tetragonal (P42/nmc) Hf0.25Zr0.75O2 with uncompensated vacancies on 6.25% of the O sites, stress-free, one quasi-random Zr24Hf8O60 cell by r²SCAN+rVV10 => mean Born effective charge of Hf 5.53 e, mean Born effective charge of Zr 5.11 e, mean Born effective charge of O -2.78 e
anion-doped polar o-Hf0.5Zr0.5O2 with 3.12% of the anion sites occupied by N and 1.56% of the O sites vacant as charge compensation, (001) film, +2% biaxial strain, one Hf16Zr16O61N2 SQS by r²SCAN+rVV10 => mean Born effective charge of Hf 5.21 e, mean Born effective charge of Zr 5.26 e, mean Born effective charge of O -2.64 e, mean Born effective charge of N -3.09 e
Hf0.5Zr0.5O2 in the polar orthorhombic Pca2_1 phase, (111) film, -3% biaxial strain, one Hf16Zr16O64 SQS by r²SCAN+rVV10 => mean Born effective charge of Hf 5.25 e, mean Born effective charge of Zr 5.34 e, mean Born effective charge of O -2.65 e
HfO2 in the polar orthorhombic Pca2_1 phase, (001) film, εxx = εyy = -3% by r²SCAN+rVV10 => mean Born effective charge of Hf 5.21 e, mean Born effective charge of O -2.61 e